When delafossite AgInO2 (R-3m, no. 166) is calculated with HSE06, the formation energy is -1.07 eV per atom.
We ran r2SCAN on the orthorhombic CsSrI3(130) surface (Cmcm, no. 63) and found that its surface energy is 0.15 J/m².
We ran r2SCAN on monoclinic Cs6Ti2O7 (P2_1/c, no. 14) and found that its volume is 24.2 Å³ per atom.
We ran r2SCAN on Mg4Al2Te7 (C2) and found that its volume is 33.5 Å³ per atom.
When SiS2 (I-43m) is calculated with r2SCAN, the density is 1.86 g/cm³, the energy above competing phases is 38 meV/atom and the cohesive energy is 4.25 eV/atom. Experiment gives SiS2 (Ibam) a cohesive energy of 4.21 eV per atom (heats of formation). Experiment gives SiS2 (orthorhombic, Ibam) a density of 2.04 g/cm³.
We ran PBEsol on the trigonal LiCaPO4(10-11) surface (P31c, no. 159) and found that its surface energy is 0.77 J/m².
We ran r²SCAN+rVV10 on tetragonal Ta2Fe4ZnSi (P4/mmm, no. 123) and found that its shear modulus is 154 GPa and its Young's modulus is 385 GPa.
When the orthorhombic Tl2SrTiS4(011) surface (P2_12_12, no. 18) is calculated with r²SCAN+rVV10, the ionization potential is 5.49 eV.
We ran r2SCAN on Y3Mg (R-3m) (remark: the magnetic order is undecided) and found that its net magnetic moment is 0.49 μB per atom.
When tetragonal ordered Hg0.75Zn0.25S (I-42m, no. 121) (temperature: 600, bands: hse06, carriers: holes, doping: 19) is calculated with phonons at Γ and the response to a field (r²SCAN+rVV10), the static permittivity, as AMSET was given it is 19.0 and the polar phonon's effective energy is 21 meV.
We ran a learned potential, quasi-harmonic to first order, on a structure that the potential relaxed and DFT didn't on TaIrSi (Pnma) and found that its thermal expansion along c at 300 K by a learned potential is 6.4 10⁻⁶/K.
When orthorhombic ReMn2B (Cmcm, no. 63) is calculated with r2SCAN, the formation energy is -0.25 eV per atom.
We ran r2SCAN on the trigonal Y2CF2(0001) surface (P-3m1, no. 164) and found that its ionization potential is 4.06 eV.
We ran r²SCAN+rVV10 on hexagonal CsAgSe (P6_3/mmc, no. 194) and found that its density is 5.61 g/cm³, its energy above competing phases is -17 meV/atom and its cohesive energy is 3.03 eV/atom.
When triclinic Pb3MoO6 (P-1, no. 2) is calculated with r2SCAN, the density is 7.41 g/cm³, the energy above competing phases is 12 meV/atom and the cohesive energy is 4.79 eV/atom.
When hexagonal Y3O2NS (P6_3mc, no. 186) is calculated with r2SCAN, the density is 4.83 g/cm³, the energy above competing phases is 101 meV/atom and the cohesive energy is 6.65 eV/atom.
When the cubic CF4(310) surface (I-43m, no. 217) is calculated with r²SCAN+rVV10, the surface energy is 0.06 J/m².
We ran r²SCAN+U with independent particles and r²SCAN+U's gap, where absorption reaches 1 per μm on CuScO3 (R3c) (remark: by direct transitions alone, 0.16 eV above the indirect gap) and found that its photon energy at which absorption reaches 1 per μm is 1.33 eV.
We ran r2SCAN on LiMo2N3 (P63/mmc) and found that its formation energy is -0.76 eV per atom.
We ran r2SCAN on cubic Pd6ThO8 (Fm-3m, no. 225) (temperature: 300) and found that its lattice thermal conductivity in its best direction at 300 K by the Boltzmann equation in r2SCAN is 32.92 W/(m K), its mean lattice thermal conductivity with one isotope of each element at 300 K by the Boltzmann equation in r2SCAN is 36.61 W/(m K), its share of the heat-carrying phonons' scattering that is by four-phonon collisions at 300 K by the Boltzmann equation in r2SCAN is 5.3 %, its free path beyond which half of the heat is carried at 300 K by the Boltzmann equation in r2SCAN is 196.2 nm, its lattice thermal conductivity along a at 300 K by the Boltzmann equation in r2SCAN is 32.92 W/(m K) and its lattice thermal conductivity along b at 300 K by the Boltzmann equation in r2SCAN is 32.92 W/(m K).
We ran HSE06+D3 on rhombohedral ordered Cd0.5Zn0.5S (R3m, no. 160) and found that its volume is 21.8 Å³ per atom.
We ran ensemble Monte Carlo (on r²SCAN's valleys corrected by HSE06) on tetragonal NaInP2 (P-42_1m, no. 113) and found that its fall of the electrons' velocity between the field of its maximum and twice that field is 13 %, its maximum drift velocity of electrons is 0.78 10⁷ cm/s, its field at which electrons reach 90% of their maximum velocity is 82 kV/cm, its electron mobility along the field by Monte Carlo is 150 cm²/(V s), its mean energy of electrons at 100 kV/cm is 0.107 eV and its mean velocity of electrons over their first 50 nm at 100 kV/cm is 0.77 10⁷ cm/s.
When the monoclinic Sr2Bi2ZnTi3O12(111) surface (C2, no. 5) is calculated with r2SCAN, the surface energy is 0.93 J/m².
When the (100) surface of BeI2 (I41/acd) is calculated with r²SCAN+rVV10, the surface energy is 0.22 J/m².
We ran r²SCAN+U on orthorhombic Cs2TiO3 (Cmce, no. 64) and found that its shear modulus is 14 GPa and its Young's modulus is 37 GPa.
When tetragonal Na3SnBi2 (P4/mmm, no. 123) is calculated with r²SCAN+rVV10, the width of the clear window above the lowest plasmon is 0.13 eV, the width of the hyperbolic range of photon energy is 1.39 eV, the chroma C* is 3, the lightness L* is 87, the redness a* is 0.00 and the yellowness b* is -3.
When the tetragonal Ag2AuGe5P6(100) surface (I-42m, no. 121) is calculated with r²SCAN+rVV10, the surface energy is 1.21 J/m².
We ran r²SCAN+U on Ni4Ta2O9 (Pbcn) and found that its density is 7.71 g/cm³ and its energy above competing phases is 13 meV/atom.
We ran r²SCAN+rVV10 on tetragonal Dy5S4F7 (I4/mmm, no. 139) (remark: 4f moments left out) and found that its net magnetic moment is 0.00 μB per atom.
We ran PBEsol on tetragonal Nb5BeSi2 (I4/mcm, no. 140) and found that its formation energy is -0.52 eV per atom.
When orthorhombic Zn4In2As3I5 (Pmm2, no. 25) is calculated with r2SCAN, the formation energy is -0.51 eV per atom.
When rhombohedral ordered Sr3.5Ca0.5IrO6 (R32, no. 155) is calculated with r2SCAN, the shear modulus is 55 GPa and the Young's modulus is 141 GPa.